Calculated properties

formula & system & functional & remark & minimum energy thermochemically required for the reaction at 0 K [eV] \\
\hline
gas-phase EI fragmentation InF2Br + e⁻ → [InF2]⁺ + Br + 2e⁻ & - & ωB97M-V//ωB97X-D3(BJ) & not checked against measurements & 12.06 \\
the gas-phase dissociative electron attachment e⁻ + Cr(acac)3 → Cr(acac)2 + acac⁻ & acac: acetylacetonato & ωB97M-V//ωB97X-D3(BJ) & not checked against measurements & 0.54 \\
gas-phase dissociative electron attachment e⁻ + Si(vinyl)F3 → SiF3 + C2H3⁻ & - & ωB97M-V//ωB97X-D3(BJ) & not checked against measurements & 3.99 \\
gas-phase electron-impact dissociative ionization CoCl(OH) + e⁻ → Cl⁺ + Co(OH) + 2e⁻ & - & r²SCAN-D4//ωB97X-D3(BJ) & not checked against measurements & 17.57 \\
CoH(CO)⁻ formation through loss of neutral CO in DEA to gaseous CoH(CO)2 & - & B2GP-PLYP-D3(BJ)//ωB97X-D3(BJ) & not checked against measurements; the double hybrid and the other functionals disagree & 0.57 \\
gas-phase dissociative electron attachment e⁻ + C6H5Br → C6H4Br (SMILES Brc1[c]cccc1) + H⁻ & parent molecule: bromobenzene & B2GP-PLYP-D3(BJ)//ωB97X-D3(BJ) & not checked against measurements & 4.33 \\
gas-phase dissociative electron attachment e⁻ + PdCp(OH) → Pd(OH) + Cp⁻ & - & B2GP-PLYP-D3(BJ)//ωB97X-D3(BJ) & not checked against measurements; a ground state's spin is unsure & 0.55 \\
gas-phase dissociative ionization e⁻ + GaMe2(OPh) → GaMe2⁺ + OPh + 2 e⁻ & - & r²SCAN-D4//ωB97X-D3(BJ) & not checked against measurements & 9.31 \\
the gas-phase ion-pair formation e⁻ + GeH3(OtBu) → GeH3⁻ + OtBu⁺ (rearranged) + e⁻ & - & PBE0-D3(BJ)//ωB97X-D3(BJ) & not checked against measurements & 7.88 \\
the gas-phase dissociative electron attachment e⁻ + Si(vinyl)F3 → SiF3⁻ + C2H3 & - & B2GP-PLYP-D3(BJ)//ωB97X-D3(BJ) & not checked against measurements & 2.28 \\
the gas-phase dissociative ionization e⁻ + OsO4 → OsO3 + O⁺ + 2 e⁻ & - & PBE0-D3(BJ)//ωB97X-D3(BJ) & not checked against measurements & 18.31 \\
the gas-phase dissociative electron attachment e⁻ + NbCl2 → NbCl⁻ + Cl & - & PBE0-D3(BJ)//ωB97X-D3(BJ) & not checked against measurements; a ground state's spin is unsure & 3.84 \\
gas-phase dissociative electron attachment e⁻ + ZrCl3(OMe) → ZrCl2(OMe) + Cl⁻ & - & PBE0-D3(BJ)//ωB97X-D3(BJ) & not checked against measurements & 1.44 \\
the gas-phase dissociative ionization e⁻ + MoCpCl → MoCl + Cp⁺ + 2 e⁻ & - & r²SCAN-D4//ωB97X-D3(BJ) & not checked against measurements & 11.79 \\
the gas-phase dissociative ionization e⁻ + SiF(NCO) → SiF + NCO⁺ + 2 e⁻ & - & r²SCAN-D4//ωB97X-D3(BJ) & not checked against measurements & 16.57 \\
gas-phase dissociative ionization e⁻ + IrCp → Ir⁺ + Cp + 2 e⁻ & - & B2GP-PLYP-D3(BJ)//ωB97X-D3(BJ) & not checked against measurements; includes a large, rough spin-orbit shift; a ground state's spin is unsure & 11.89 \\